Relaxed structures from a DFT study of the aqueous half-reaction [AsO2(C2O4)(OH)]²⁻ + 2 H⁺ + 2 e⁻ ⇌ [AsO(C2O4)(OH)]²⁻ + H2O; ligand, in any protonation state: oxalate

They can include metastable forms and fragments. Learned potentials proposed many of the starting structures.

A dissolved species (1 As, 2 C, 1 H and 6 O atoms, charge -2, singlet), relaxed in B3LYP-D4 in a continuum of water:
10
pbc="F F F"
As 0.2 -0.792 -1.986
O 1.403 -0.233 -0.394
C 1.112 0.099 0.826
O 1.983 0.399 1.652
C -0.37 0.141 1.281
O -0.682 -0.622 2.221
O -1.118 0.973 0.696
O -0.881 -1.812 -1.206
O -0.674 0.825 -2.007
H -0.974 1.021 -1.084

A dissolved species (1 As, 2 C, 1 H and 6 O atoms, charge -2, singlet), relaxed in B3LYP-D4 in a continuum of water:
10
pbc="F F F"
As -0.566 0.898 1.295
O 0.691 -1.469 1.13
C 1.056 -1.642 -0.059
O 1.604 -2.656 -0.544
C 0.799 -0.447 -1.051
O 0.175 0.594 -0.603
O 1.198 -0.529 -2.215
O -1.062 2.608 0.734
O -2.03 0.085 1.128
H -1.865 2.558 0.186

A dissolved species with 12 outer waters (1 As, 2 C, 25 H and 18 O atoms, charge -2, singlet), relaxed in B3LYP-D4 in a continuum of water:
46
pbc="F F F"
As 0.352 0.802 1.358
O 1.999 -1.436 1.553
C 2.343 -1.627 0.365
O 2.738 -2.704 -0.145
C 2.292 -0.388 -0.58
O 1.556 0.615 -0.227
O 2.953 -0.379 -1.62
O -0.252 2.371 0.599
O -0.865 -0.288 0.863
H -0.883 2.239 -0.17
O 1.962 1.826 -3.109
H 2.407 1.092 -2.632
H 1.826 2.512 -2.415
O -0.56 0.62 -3.209
H -0.49 -0.176 -2.63
H 0.336 1.033 -3.198
O -0.491 -1.535 -1.467
H -1.251 -2.12 -1.592
H -0.644 -1.089 -0.587
O -1.821 3.714 2.383
H -1.218 3.272 1.733
H -1.918 4.623 2.061
O 2.54 -3.452 -2.792
H 2.615 -3.13 -1.863
H 2.016 -4.264 -2.724
O -1.989 2.185 -1.455
H -1.516 1.631 -2.125
H -2.605 1.567 -0.993
O -1.826 -2.084 2.585
H -1.46 -1.385 1.97
H -2.132 -1.595 3.363
O 3.379 -4.882 1.393
H 4.106 -5.289 0.899
H 3.133 -4.086 0.861
O 0.619 -3.393 2.976
H -0.273 -2.984 2.905
H 1.193 -2.768 2.481
O -4.117 2.22 2.216
H -3.324 2.811 2.277
H -4.838 2.799 1.925
O -3.371 0.449 0.18
H -3.678 1.051 0.896
H -2.464 0.165 0.469
O 1.564 3.694 -1.049
H 1.111 4.508 -1.316
H 0.947 3.256 -0.415

A dissolved species with 12 outer waters (1 As, 2 C, 25 H and 18 O atoms, charge -2, singlet), relaxed in B3LYP-D4 in a continuum of water:
46
pbc="F F F"
As 0.507 0.209 -2.666
O 2.034 0.308 -1.29
C 2.047 0.518 -0.019
O 3.083 0.424 0.654
C 0.748 0.927 0.72
O 0.421 0.218 1.7
O 0.156 1.957 0.305
O -0.638 -0.613 -1.743
O 0.035 1.971 -2.394
H -0.01 2.135 -1.416
O 4.872 -1.716 0.179
H 4.378 -2.366 0.73
H 4.323 -0.908 0.236
O -3.846 2.075 -0.735
H -3.599 1.124 -0.639
H -3.289 2.521 -0.055
O -2.214 -0.114 2.284
H -2.244 -0.962 2.751
H -1.25 0.062 2.142
O -2.137 3.13 1.204
H -1.29 2.687 0.946
H -1.961 4.078 1.109
O -0.361 -3.111 -0.759
H -1.306 -3.302 -0.57
H -0.392 -2.21 -1.177
O -3.133 -3.254 -0.224
H -3.162 -2.267 -0.306
H -3.66 -3.583 -0.967
O 0.856 -2.532 1.63
H 0.78 -1.554 1.686
H 0.417 -2.766 0.773
O 3.288 -0.14 3.387
H 4.244 -0.267 3.474
H 3.159 0.086 2.44
O 1.94 3.68 -3.433
H 1.243 3.083 -3.071
H 1.453 4.332 -3.959
O 3.384 -3.49 1.734
H 3.651 -3.423 2.663
H 2.459 -3.122 1.709
O -2.591 2.657 -3.157
H -3.067 2.473 -2.313
H -1.663 2.412 -2.957
O -2.923 -0.514 -0.35
H -2.676 -0.378 0.598
H -2.063 -0.473 -0.849
